Computed values

Within r²SCAN ΔSCF, a Sc_Zn center in ZnSe (zinc selenide) (charge +1, atom: Se with 3 Zn at 2.50 Å and 1 Sc at 2.56 Å, 2.6 Å from the defect) (remark: such values missed their lab check, which had only other elements) is found to have a Se 3d binding energy shift with respect to the pristine bulk of 0.44 eV, an initial-state component of the selenium 3d XPS chemical shift, referenced to the defect-free host of 0.40 eV and a ΔEB(Se 3d) due to final-state effects (vs. the pristine host) of 0.04 eV.